Calculations on the band of the wag of BH2 bonded to two Ge (one mode per cell) at the reacting site after the step BH3(g) → BH2* + H* (at the two atoms of one dimer (bare Ge and bare Ge)) on clean 2×1-reconstructed Si(001) surface (computational cell 2.4 nm² in area) with r2SCAN+rVV10 (remark: not checked against measurements; this method's intensities are noisy on Si and Ge, and weak ones by twofold or more; the product may have lower forms) yield an out-of-plane IR intensity per cell of 1.7 km/mol. With r2SCAN+rVV10, we obtain for the band of the skeletal bend at CH bonded to two C and Hf (the lower in wavenumber of 2 such; 2 modes per cell) at the reacting site after the step O-H* + HfCp(NMe2)3 → O-Hf(C5H5)(NMe2)2* + HNMe2 on α-cristobalite SiO2(101) with a single-silanol density of 4.9 nm⁻² (computational cell 1.6 nm² in area) (remark: not checked against measurements; the product may have lower forms) an out-of-plane IR intensity per cell of 0.5 km/mol.